## a-Si68N12H20 (density 2.412 g/cm³)
r2SCAN+rVV10 results
remark: a learned potential made the glass
constant-volume specific heat (harmonic approximation, 500 K): 0.964 kJ/(kg K)
constant-volume specific heat (harmonic approximation, 600 K): 1.01 kJ/(kg K)

## amorphous 87Ta2O5-13Al2O3 (mol%)
DFT (r2SCAN) results
remark: a learned potential made the glass
zero-frequency dielectric constant: 15.618

## a-Al42.86N14.29O42.86, holes trapped by the film itself, mean of the individual site values
hybrid DFT (HSE06) results
remark: this method failed its lab check in oxides; a learned potential made the glass
Anderson effective correlation energy U for the +1 charge state: -0.12 eV

## amorphous Zr2Al2O7, B on Al's site
hybrid DFT (HSE06) results
remark: this method failed its lab check; a learned potential made the glass; the carrier often lies away from the defect
site-to-site standard deviation of the ε(+1/0) transition level relative to the valence band maximum: 0.33 eV
site-to-site standard deviation of the ε(0/-1) transition level relative to the valence band maximum: 0.18 eV